Calculated properties

DFT (r2SCAN) predicts that Zn on O's site in IrO2 [P42/mnm] (remark: not checked against measurements) has a defect formation energy of dissolved Zn, chemical potentials set by bulk Zn and O2 of 4.25 eV.
PBEsol on r2SCAN geometries gives Be substituting for Co (BeCo) in CoSi2 [No. 225] (Δμi ≤ 0 and vacancy E_f ≥ 0 as the only bounds on the rich limits, no limits from other compounds) (remark: not checked against measurements) a Be impurity formation energy in the Co-rich limit, referenced to bulk Be of 1.51 eV and a Be impurity formation energy in the Si-rich limit, referenced to bulk Be of -0.23 eV.
PBEsol on r2SCAN geometries predicts that Ag on Al's site in Ni2Al3 [P-3m1] (the lowest of the inequivalent sites) (remark: not checked against measurements) has a dissolution energy of Ag with elemental bulk Ag and Al as reference states of 1.58 eV.
DFT (r2SCAN) predicts that interstitial Os in Nb4N3 [I4/mmm] (remark: not checked against measurements) has a solution energy of Os relative to bulk Os of 6.29 eV.
DFT (r2SCAN) predicts that the bound O–vacancy pair, with the vacancy on the N site, in ZrN [No. 225] (O neighboring 6 Zr, incl. N vacancy formation, μ_O from H2O with H2 as product, μ_N from pure N) (remark: not checked against measurements) has a solution energy E_sol excluding zero-point energy of 1.08 eV and a heat of solution with zero-point correction of 0.84 eV.
DD-PBE0 on r2SCAN geometries predicts that an interstitial Ni atom in organosilicate glass (SiCOH) with CH3:Si = 1:1 (charge state +2, EF at midgap, averaged over the lowest-energy site of each cell) (remark: not checked against measurements; the glass is a bond-switching model) has a solution energy relative to an isolated Ni atom of -0.19 eV.
PBEsol on r2SCAN geometries gives a Re interstitial defect (Re_i) in ZrSi2 [No. 63] (remark: not checked against measurements) a solution energy of Re relative to bulk Re of 0.86 eV.
PBEsol on r2SCAN geometries gives Au on C's site in MoC [P-6m2] (rich limits set by the pure elements or spontaneous vacancies, ignoring other compounds) (remark: not checked against measurements) an Au impurity formation energy in the Mo-rich limit, referenced to bulk Au of 8.07 eV and an Au impurity formation energy in the C-rich limit, referenced to bulk Au of 8.52 eV.